Calculated properties

[DFT-LDA] Ge13 Si1 in I-4m2 (remark: doubtful: it includes the strain energy of another functional's geometry): formation energy from the elements = 0.0 eV per atom
[rVV10] ordered Zn0.75Cd0.25At2 in P-3m1: formation energy from the elements = -0.5 eV per atom